DFT results

r2SCAN meta-GGA run on amorphous InGaZnO4, O atom (bonded to 4 Zn; 2.56 Å from the defect) at an O vacancy (charge +2; the missing O was bonded to 1 In, 1 Ga and 2 Zn; nearest metals Zn at 1.9 Å, Ga at 2.1 Å, Zn at 2.5 Å, In at 3.0 Å and Ga at 3.1 Å) (remark: not checked against measurements; a learned potential made the glass; without the cell's charged background, about 0.2 eV higher per unit of positive charge; with the core hole its sign may differ) finished: initial-state O 1s binding-energy shift (relative to its element's mean in the defect-free film) = 0.62 eV, initial-state O 1s binding-energy shift (relative to the same atom without the defect) = 0.52 eV